DFT results

hybrid DFT (HSE06) predicts that MoV2O8 [P2_1/m] has a computed Eg (direct) of 3.22 eV.

DFT (r2SCAN) predicts that the (101) surface of Cu2TaIr3S8 [I-42m] (remark: may be polar) has a surface energy σ of 1.00 J/m².

hybrid DFT (HSE06) predicts that Ni2O5S [I4_1/amd] has a mean altermagnetic spin-splitting energy calculated with the HSE06 hybrid functional of 0.126 eV.

r2SCAN+U gives CuNdO3 [Imma] a ΔEf of -2.22 eV/atom.

DFT (r2SCAN) predicts that Ba5GeN2 [Pm] has a ΔEf of -0.57 eV/atom.

r2SCAN+U+rVV10 predicts that CuO [C2/c] has a max. atomic moment of 0.64 μB, a net magnetization of 0.00 T and an energy change from FM to the most stable non-FM ordering of -51 meV per magnetic atom. Measurements on CuO (phase not stated) find an ordered moment of 0.68 μB (for Cu, very low temperature).

DFT (r2SCAN) gives CoSr5P4 [P1] (remark: the magnetic order is undecided) a max. atomic moment of 0.79 μB, a net magnetization of 0.03 T, a magnitude of the spin polarization at the Fermi level of 40 % and an energy change from FM to the most stable non-FM ordering of 0.0 meV per magnetic atom.

DFT (r2SCAN) gives Al3CoO6 [R32] an atomic volume of 8.5 A^3/atom.

DFT (r2SCAN) predicts that the (011) surface of TaAsTe [Immm] has a work function φ of 4.93 eV.

r2SCAN+rVV10 predicts that Co2Nb [I4/mmm] has a density of 8.78 g/cc and an electronic density of states at the Fermi level N(EF) of 0.527 per eV per atom.

DFT (r2SCAN) predicts that CoFe3Sb4 [P2/m] has a computed bandgap of 0.00 eV.

DFT (r2SCAN) gives MoSi2-type Al2Fe a computed bandgap of 0.00 eV.